Cd5S5TeZn [P3m1, #156]; PBEsol; ΔH_f: -0.56 eV atom⁻¹
Cd2Hg3S3Se2 [Imm2, #44]; LDA (remark: doubtful: it includes the strain energy of another functional's geometry); ΔH_f: -0.43 eV atom⁻¹
PtTiGeSi [P4mm]; TM; ΔH_f: -0.54 eV atom⁻¹
Cu8Ru [I4/mmm, #139]; r2SCAN; ΔH_f: 0.13 eV atom⁻¹
HgPbSSe [Cm, #8]; PBEsol; ΔH_f: -0.32 eV atom⁻¹
Al6CaPd2Sr [Amm2, #38]; r2SCAN; ΔH_f: -0.57 eV atom⁻¹
Pt4Rh2NiAl7 [C2/m]; r2SCAN; ΔH_f: -1.00 eV atom⁻¹
PbS2Sn4Te3 [I4/mmm, #139]; r2SCAN; ΔH_f: -0.30 eV atom⁻¹
Hf3CrN4 [R-3m]; PBEsol; ΔH_f: -1.62 eV atom⁻¹
AlCoPtTa [F-43m, #216]; SCAN; ΔH_f: -0.73 eV atom⁻¹
CaCoLa2O6 [R-3, #148]; PBEsol; ΔH_f: -2.66 eV atom⁻¹
HfSSe7Sn3 [Cm, #8]; HSE06 (remark: doubtful: it includes the strain energy of another functional's geometry); ΔH_f: -0.66 eV atom⁻¹